Computed values

HISS predicts that C on O's site near the interface of amorphous SiO2 on amorphous InGaZnO4 (5.4 Å into the amorphous InGaZnO4 from interface 1) (remark: one site in one model; the glass itself may hold the carrier; includes a wider rearrangement of the stack; an unsure charge correction; its depth differs with its charge; the same calculation in HSE06 missed its lab check) has a defect level (+4/+2) above EV of a-InGaZnO₄ of 3.42 eV.